B₂O₃ model cluster B(OH)₂-OB(OH)₂ at the third transition state of its boron–oxygen bond cleavage by H₃PO₄ in aqueous medium, 3 further explicit waters, etchant at 1 mol/L, associative path; at this point: B-O breaks | ωB97M-V/SMD//B3LYP-D4 | B-O Wiberg bond order (bond to the leaving group): 0.29 | intrinsic atomic orbital charge on the central B: 0.92 e | intrinsic atomic orbital charge on the leaving O: -0.67 e
ruthenium adatom on the mixed aluminum–ruthenium termination of CsCl-type RuAl(211), bulk-truncated surface | RPBE (remark: not checked against measurements; its lowest form is Ru on Al's site plus Al adatom; uses lower magnetic states in which it wasn't relaxed; this ideal face wouldn't be stable in equilibrium) | effective formation energy (against the bulk, stoichiometric crystal at 300 °C): 0.30 eV
β-gallium oxide, Fe_Ga, Ga site in a shell of 6 O, mean radius 2.00 Å, charge states 0 and -1 with net moments of 5 μB and 4 μB respectively | HSE06 (remark: this level is far from its measurements) | mass-weighted displacement ΔQ between the charge states (0/-1): 1.42 amu^½ Å | largest displacement of an atom between the charge states (0/-1): 0.14 Å
dried amorphous SiO₂ substrate with exposed, strained silicon sites and 1.4 × 10¹⁴ free OH groups per cm², surface Si atom (bonded to 3 O, and to Cl of the adsorbate; 1.5 Å below the adsorbate-free surface's top heavy atom) beside reacted Si(nPr)Cl3 (split into C3H7Cl2Si (on O) and Cl (on Si)), coverage 0.69 × 10¹⁴ cm⁻² | r2SCAN+rVV10 (remark: one small patch, and a learned potential made the glass; the surface is metastable, as it has a lower form; other products may be lower) | shortest bond length Si-O: 1.61 Å | longest bond length Si-O: 1.62 Å | bond length Si-Cl (to the adsorbate): 2.04 Å
B-doped 4H-SiC (P6₃mc, 1.3×10²¹ cm⁻³, 2.78% of Si sites substituted), ordered array of neutral impurities on hexagonal (h) sites, 4 nearest-neighbor C, pure host's r2SCAN lattice, local symmetry 3m, spin-orbit coupling neglected | r2SCAN (remark: the same calculation in HSE06 missed its lab check; another form is close in energy, and other methods may prefer it) | optical effective mass of the holes: 1.06 m_e | unscreened plasma energy: 1.32 eV
Si₂N₂O on (001) silicon, O atom (bonded to 2 Si at 1.58 to 1.60 Å with an angle of 149°; 4.6 Å into the amorphous Si2N2O from the interface) in a stack | HSE06 ΔSCF (remark: atoms' shifts narrowly missed their lab check; one small model of the interface) | core-level O 1s binding-energy shift (relative to the mean line inside the amorphous Si2N2O): -0.09 eV
amorphous 1:3:2 indium-gallium-zinc oxide, metal with a share of the trapped electrons at an O vacancy (charge 0) | LAK on r2SCAN geometries (remark: such values missed their lab check; a learned potential made the glass) | size of the quadrupole coupling C_Q of ⁶⁷Zn (mean over 4 sites where that is Zn): 24.2 MHz | size of the quadrupole coupling C_Q of ⁶⁷Zn (lowest of 4 sites where that is Zn): 13.3 MHz | size of the quadrupole coupling C_Q of ⁶⁷Zn (highest of 4 sites where that is Zn): 37.2 MHz | scatter (1σ) of the size of the quadrupole coupling C_Q of ⁶⁷Zn (over 4 sites where that is Zn): 10.1 MHz | size of the quadrupole coupling C_Q of ⁷¹Ga (mean over 23 sites where that is Ga): 19.5 MHz | size of the quadrupole coupling C_Q of ⁷¹Ga (lowest of 23 sites where that is Ga): 5.7 MHz
wurtzite AlN doped with 33.3% In on the cation sites, (0001) film, biaxial strain ε = -1%, one Al₃₂In₁₆N₄₈ quasirandom cell, no domain walls | PBEsol (remark: not checked against measurements) | piezoelectric constant e33: 1.14 C/m² | piezoelectric constant e31: -0.67 C/m² | piezoelectric constant e15: -0.46 C/m² | piezoelectric constant e31,f of a clamped film: -1.02 C/m²
thermal ALD of TiSi2 on Si-terminated C54-TiSi2(111) from TiBr4, then Si2Cl6, then H2, doses: 10 Pa for 2 s then 100 Pa for 10 s then 100 Pa for 10 s, with 5 s purges | a mean-field microkinetic model on optB88-vdW//rev-vdW-DF2 (worse than guessing on published processes) (remark: this model missed its lab check; saturation is unsure, as dense layers rebuild the surface; etching; that may be false, as this functional puts deposition too far uphill) | net Si growth per cycle (400 °C): -0.46 atoms/nm² | net Ti growth per cycle (400 °C): -0.23 atoms/nm²
loss of H⁺ from [NbOF₂(OH)₂(H₂O)]⁻ to give [NbOF₂(OH)₃]²⁻ in aqueous solution | ωB97M-V/C-PCM//B3LYP-D4 with no outer waters and a literature proton hydration energy (remark: the same calculation in ωB97M-V/SMD missed its lab check) | pKa at 25 °C: 13.0
the reaction Mo(PhMe)2(g) + 28/3 O3(g) → Mo(s) + 14 CO2(g) + 8 H2(g) | ωB97M(2) with measured sublimation enthalpies (remark: the same calculation in ωB97M-V missed its lab check) | reaction enthalpy at 298 K: -75.52 eV
gas-phase dissociative ionization e⁻ + BHMeCl → BHMe + Cl⁺ + 2 e⁻ | PBE0-D3(BJ)//ωB97X-D3(BJ) (remark: not checked against measurements) | thermochemical threshold energy at 0 K: 18.27 eV
AlH(CH₃)I_ads → AlH(CH₃)_ads + I_ads on aluminum-terminated Al₃Ti(110) | harmonic transition-state theory on rev-vdW-DF2 (remark: this method missed its lab check on barriers) | log10 of the forward rate constant in s⁻¹ (200 °C): 11.3 | log10 of the forward rate constant in s⁻¹ (300 °C): 11.4 | log10 of the forward rate constant in s⁻¹ (400 °C): 11.5 | log10 of the backward rate constant in s⁻¹ (300 °C, per site at unit coverages): 11.9 | log10 of the reaction probability per collision from the gas (300 °C): 0.0
single gas-phase pair of neutral O and Ba atoms, lowest state found, referenced to the free atoms | scalar-relativistic ωB97M-V (remark: not checked against measurements) | interaction energy (1.1 Å apart): 36.78 eV | interaction energy (1.2 Å apart): 19.17 eV | interaction energy (1.3 Å apart): 8.663 eV | interaction energy (1.4 Å apart): 2.402 eV | interaction energy (1.5 Å apart): -1.330 eV | interaction energy (1.6 Å apart): -3.536 eV
amorphous In-Ga-Zn oxide (In:Ga:Zn = 10:1:1), O atom (bonded to 3 In and 1 Zn; 3.14 Å from the defect) at an O vacancy holding one H (charge +1; as H on metal; the missing O was bonded to 4 In; nearest metals In at 2.2 Å, In at 2.2 Å, In at 2.5 Å, In at 3.1 Å and Zn at 3.4 Å) | r2SCAN (remark: not checked against measurements; a learned potential made the glass; without the cell's charged background, about 0.2 eV higher per unit of positive charge; with the core hole its sign may differ) | initial-state O 1s binding-energy shift (relative to its element's mean in the defect-free film): 0.57 eV | initial-state O 1s binding-energy shift (relative to the same atom without the defect): 0.04 eV
alumina (Al₂O₃), primary Al recoil, corundum phase, 190 atoms, 0 K, recoil atom 6-fold coordinated by O, initial velocity at ≈3° to [112̄0] and 29° to the vector toward a coordinating atom, along a line passing 0.2 Å from the Al atom 4.8 Å in front | r2SCAN molecular dynamics (remark: this method missed its lab check in oxides) | threshold displacement energy (for any lasting damage): 41.0 eV | threshold displacement energy (for a Frenkel pair, not necessarily of the struck atom): 41.0 eV
single gas-phase pair of neutral H and Se atoms, lowest state found, head-on (180° c.m. scattering), c.m. energies | scalar-relativistic CCSD(T) (remark: not checked against measurements) | distance of closest approach (at 1000 eV): 0.1684 Å | distance of closest approach (at 3000 eV): 0.0873 Å
gaseous InH(OMe)2, name: hydridodimethoxoindium | ωB97X-D3(BJ) | In-H distance (center to ligand): 1.688 Å | shortest In-O distance (center to ligand): 1.964 Å | longest In-O distance (center to ligand): 1.978 Å | smallest H-In-O angle: 126 degrees | largest H-In-O angle: 127 degrees | O-In-O angle: 108 degrees
gaseous Cu(acac), name: (acetylacetonato)copper | ωB97M-V//ωB97X-D3(BJ) (remark: not checked against measurements) | adiabatic electron affinity: 0.30 eV | anion vertical detachment energy: 0.70 eV
bare (100) surface of TiN, ordered monolayer of the sulfonic acid C12H26O3S (R-SO3H → RSO3* + ½ H2, R = dodecyl), coverage 3.2 molecules nm⁻², 2 per surface cell | r2SCAN+rVV10 on rev-vdW-DF2 geometries (remark: not checked against measurements) | reaction energy per molecule (from the uncoated surface and the gas, negative if favourable): -3.91 eV | work function of the uncoated surface: 2.79 eV
NaCl-type Al₀.₆₇Sc₀.₃₃N with Ga substituting 50% of the cations, zero external stress, random alloy modelled by one Ga₂₄Sc₁₆Al₈N₄₈ SQS | HSE06 on r2SCAN+rVV10 geometries (remark: the same calculation in r2SCAN+rVV10 missed its lab check) | energy relative to the wurtzite phase: 347.9 meV per formula unit
gaseous V(O)Me, name: methyloxovanadium | ωB97M-V//ωB97X-D3(BJ) | V 4s share of the extra electron's orbital in the relaxed anion: 44 % | V 3d share of the extra electron's orbital in the relaxed anion: 29 % | O 2p share of the extra electron's orbital in the relaxed anion: 6 % | share of the extra electron's orbital in the relaxed anion that lies outside the free atoms' occupied shells: 18 % | root-mean-square radius of the extra electron's orbital in the relaxed anion: 2.0 Å
an isolated pair of neutral S and Cu atoms, lowest electronic state found, relative to the separate atoms | scalar-relativistic LDA (remark: not checked against measurements) | interaction energy (1.8 Å apart): -3.521 eV
amorphous InGaZnO₄, O atom (bonded to 1 In, 1 Ga and 1 Zn; 3.42 Å from the defect) at an O vacancy (charge +2; the missing O was bonded to 2 In and 2 Zn; nearest metals Zn at 2.1 Å, In at 2.3 Å, In at 2.4 Å, Zn at 2.6 Å and Ga at 3.2 Å) | HSE06 on r2SCAN geometries (remark: such values missed their lab check; a learned potential made the glass) | quadrupole coupling C_Q of ¹⁷O: 5.34 MHz